According to r²SCAN-L, Hf substituting for Ti (site 1 of 5) in TiAl [P3m1] (1 in 20) (remark: doubtful: it includes the strain energy of another functional's geometry) has an energy of substitution of 0.25 eV.
According to r²SCAN+rVV10, H at the O position (H_O) (5-fold site) in Ca₂ZrO₄ [Pbam, orthorhombic] (substitution level 1/16) (remark: doubtful: it includes the strain energy of another functional's geometry) has an energy of substitution of 6.35 eV.